Simulation summary

compound & system & functional & remark & result \\
\hline
splitting of cyclo[CH(SiH)CHCHCHCH]* into cyclopentadienyl* and SiH* on CsCl-type RuSi(110) with mixed Ru/Si termination & - & RPBE//rev-vdW-DF2 & not checked against measurements & energy of reaction with all species adsorbed separately 0.51 eV \\
Ag atom inserted into amorphous Na2Si2O5 & charge 0, mean over cells' lowest sites & HSE06 on r²SCAN geometries & not checked against measurements; a learned potential made the glass & E_sol (ref. free Ag atom) 0.17 eV \\
non-crystalline Al2O3 with 7.2 surface OH groups per square nanometer & reaction [C2H5O]* + Hf(NMe2)4 → NMe2* + [C2H5O]Hf(NMe2)3 (Hf(NMe2)4 = tetrakis(dimethylamido)hafnium) at a full inhibitor layer of ethanol (bound by EtOH + OH* → C2H5O* + H2O; 5.4 per nm²), less one molecule per cell,, 1.11 nm² cell & ωB97M-V//r²SCAN+rVV10 & not checked against measurements; one patch of a glass that a learned potential made; the separated products may be too high; the slab has a lower form & net reaction energy with reactants and products at infinite separation -0.05 eV \\
(0001)-oriented β-Si3N4 with 6.0 NH2 and 6.0 NH surface species per nm² & loss peak (mostly the twist of NH2 bonded to two Si) in the infrared difference spectrum (after less before, reacting groups only, field normal to the surface, 20 cm-1 line width) of the step N-MoCl4* + NH3 → N-MoCl3(NH2)* + HCl (earlier: MoCl5 binds at N-H and loses Cl as HCl; one surface proton had also moved), 1.5 nm² cell & r²SCAN+rVV10 & not checked against measurements; the product may have lower forms & decrease in IR intensity per cell (single-line equivalent, matched by peak height) 58 km/mol \\